DFT results

## ordered Ba0.5Ca0.5RuO4 (#148)
r2SCAN+D3(BJ)-ATM results
computed maximum gap around the Fermi energy: 1.116 eV
computed energy separation between the highest filled and lowest empty states: 1.116 eV

## CaCo5 (#191), La atom occupying a Ca lattice site, 1 in 6
GGA-PBEsol results
ΔE_sub: -0.64 eV

## Pt5NiAl9 (P3m1), neutral Ni-on-Al antisite (site 3 of 9), 45-atom cell, from the pure elements
GGA-PBEsol results
E_form: 1.85 eV

## Y2ScGa3O9 (#173)
r²SCAN results
mixing enthalpy with respect to P63cm YGaO3 and P63cm ScGaO3: -0.390 meV atom⁻¹

## TaMo3S6Se2 (#187), I atom occupying a Se lattice site, 1 in 8
optB88-vdW results
electronic density of states near the Fermi level (within about 0.4 eV): 0.181 states/eV per atom

## Nb3In (#223), Hg atom occupying an In lattice site, 1 in 8
LDA results
electronic density of states near the Fermi level (within about 0.4 eV): 1.271 states/eV per atom

## V5Cr4Ni (#123)
GGA-PBEsol results
lowest optical phonon frequency at Γ (imaginary shown as negative): 38.27 cm-1

## Zr4RhCo (#97)
SOGGA results
electronic density of states near the Fermi level (within about 0.4 eV): 1.220 states/eV per atom

## Ba4Zn3 (#166), neutral Zn vacancy (8-fold site), 28-atom cell, Zn-rich
HSE results
remark: doubtful: it includes the strain energy of another functional's geometry
E_form: 0.64 eV

## Mn2CrGeS6 (#146), neutral S vacancy (site 2 of 2), 30-atom cell
GGA-PBEsol results
average outward relaxation of the first-neighbor shell around the defect: -0.208 Å
greatest distance moved by any host atom: 0.933 Å

## RuAl3 (#136)
r²SCAN results
a-axis length: 6.491 Å
length of lattice vector c: 6.548 Å
density ρ: 4.382 g/cc
avg. NN distance r_NN: 2.442 Å
shortest nearest-neighbor distance: 2.441 Å

## HfPdCuSi2 (#119), (100)-oriented surface, 3.8 Å film
LDA results
electronic density of states near the Fermi level (within about 0.2 eV): 0.511 states/eV per atom

## In3Ga4PAs6 (#1), neutral Ga-on-As antisite defect (site 2 of 6), 28-atom cell, from the pure elements
r2SCAN-L results
remark: doubtful: it includes the strain energy of another functional's geometry
E_form: 1.94 eV

## TiIr2Cu (#123), neutral Ti vacancy, 32-atom cell, from the pure elements
GGA-PBEsol results
E_form: 4.68 eV

## CuBi3O6 (#10)
optB86b-vdW results
remark: doubtful: it includes the strain energy of another functional's geometry
formation energy per atom: -1.19 eV/atom

## AuSbS2 (P-1), (100) surface, 10.7 Å film
GGA-PBEsol results
computed lowest direct bandgap: 1.403 eV

## ZrV6Fe2 (#12)
GGA-PBEsol results
electronic density of states near the Fermi level (within about 0.4 eV): 0.998 states/eV per atom
Hill-averaged shear modulus G_H: 59.31 GPa
E_Hill: 161.9 GPa
maximum phonon frequency at Γ (simulation cell): 310.6 cm-1
ν_H: 0.364
polycrystalline longitudinal elastic wave velocity v_l: 6.213 km s⁻¹

## ordered AlP0.5As0.5 (#122), (110)-oriented surface, 3.9 Å film
r²SCAN results
E_surf: 0.75 J/m^2

## AgGaOS (#14)
MACE-MPA-0 (machine-learned potential) results
remark: without LO-TO splitting
highest-frequency Γ mode without LO–TO splitting: 674 cm-1

## ordered PtSe1.6Te0.4 (#2), Cl atom occupying a Se lattice site (site 1 of 4), 1 in 16
BEEF-vdW results
ΔE_sub: 0.23 eV

## W3MoN4 (Pmn21), neutral Mo vacancy, 32-atom cell, from the pure elements
GGA-PBEsol results
E_form: -1.69 eV

## Sr2Zn5Sn3 (#99), neutral Sr vacancy (next to 4 Sn and 12 Zn), 30-atom cell, from the pure elements
PET-MAD-S 1.6 (machine-learned potential) results
E_form: 3.24 eV

## Zr2TiRuN4 (#11)
HSEsol results
electronic density of states near the Fermi level (within about 0.4 eV): 0.179 states/eV per atom

## CrMn2Ni (#123), (110)-oriented surface, 6.1 Å film
r²SCAN results
remark: doubtful: it includes the strain energy of another functional's geometry
E_surf: 1.79 J/m^2